Simulation summary

Task: estimate the DFT-r2SCAN result for ErCr4Al8 (I4/mmm).
Answer: maximum sphere-projected spin moment m$_{s}$ without 4f moments 2.87 μB and E(best non-AM order) − E(best AM order) -206 meV per magnetic atom

Task: estimate the DFT-r2SCAN result for ZnAu$_{2}$Cu (P4/mmm, no. 123).
Answer: ΔE$_{f}$ -0.15 eV atom⁻¹

Task: estimate the r2SCAN+rVV10 result for CeNa$_{3}$Sb$_{2}$Te$_{6}$ (C2/m, no. 12).
Answer: distance between the nearest antimony and tellurium atoms 3.07 Å, distance between the nearest sodium and tellurium atoms 3.16 Å and distance between the nearest cerium and tellurium atoms 3.19 Å

Q: What does DFT-HSE06 give for NbSnO$_{4}$ (Cm, no. 8)?
A: The theoretical band-gap energy is 1.90 eV.